| compound | symmetry | method | remark | calculated band gap [eV] |
|---|---|---|---|---|
| triclinic SrPmCdF7 | P-1, no. 2 | HSE06 | 4f levels left out | 6.00 |
| cubic Pb2La2O7 | Fd-3m, no. 227 | HSE06 | - | 2.14 |